Computed values

## V_As–2F complex near the Al2O3/As-terminated GaAs(001) interface, 0.7 Å beneath the top (001) surface of GaAs, As-terminated, in contact with Al2O3, interface 1
HISS results
remark: one site in one model; a metastable level in HSE06; includes a wider rearrangement of the stack; the defect moves or rebonds away from this site; the same calculation in HSE06 missed its lab check
Fermi level position above the GaAs VBM where the stable charge state changes between +1 and 0: 1.32 eV

## V_As near the HfO2/GaAs(001) interface (Ga-terminated GaAs), IF 1, upper cation-terminated (001) GaAs face against HfO2, depth 4.7 Å in GaAs, NN: 4 Ga
HSE06 results
remark: one site in one model; one charge is only metastable; this method missed its lab check
Fermi level position above the GaAs VBM where the stable charge state changes between +3 and +2: -0.02 eV
(+3/+2) charge transition level below the CBM of GaAs: 1.27 eV
thermodynamic transition level ε(+3/+2) relative to the valence band maximum of amorphous HfO2: 2.14 eV
separation between the amorphous HfO2 conduction-band edge and the +3/+2 trap level, EC − Et: 3.42 eV
Fermi level position above the GaAs VBM where the stable charge state changes between +3 and +1: -0.19 eV
(+3/+1) charge transition level below the CBM of GaAs: 1.44 eV